Q: What does PBEsol give for Ag5 Li1 Pb2 (space group Pm)?
A: The mean distance from the Pb site to its 12 nearest neighbours is 3.003 Å.

Q: What does PBE give for Pb2HfRuO6 (space group C2/m)?
A: The mean distance from the Pb site to its 12 nearest neighbours is 2.874 Å.

Q: What does r2SCAN give for Ba1 O6 Pb1 Ti2 (space group Cm)?
A: The mean distance from the Pb site to its 12 nearest neighbours is 2.834 Å.